DFT results

underdense amorphous InGaZnO₄ of density 5.24 g/cm³, Ga atom (bonded to 5 O; 3.66 Å from the defect) at an O vacancy holding one H (charge +1; as H on metal; the missing O was bonded to 1 Ga and 2 Zn; nearest metals Ga at 1.6 Å, Zn at 2.0 Å, Zn at 2.1 Å, Zn at 3.4 Å and Ga at 3.6 Å)
functional: DFT (r2SCAN)
remark: not checked against measurements; a learned potential made the glass; without the cell's charged background, about 0.2 eV higher per unit of positive charge; with the core hole its sign may differ
Ga 1s binding energy shift in the initial-state approximation, relative to the Ga mean in the pristine film: 0.10 eV
defect-induced initial-state shift in the Ga 1s binding energy of the same atom: 0.12 eV